trigonal Bi3Ca9N2 (P-3m1, No. 164), neutral C interstitial, 28-atom cell, from the pure elements; DFT-r2SCAN; ΔE_f -1.06 eV
orthorhombic K3Li2Na2RbTe4 (Fmm2, No. 42); PET-OMat-S (machine-learned potential); bulk modulus B 17 GPa
tetragonal Al4Ni5Zr (P4/mmm, No. 123); N12; electronic density of states near the Fermi level (within about 0.2 eV) 0.574 states/eV per atom
ullmannite-type IrSbSe; DFT-HSE06; computed minimum direct energy gap 2.114 eV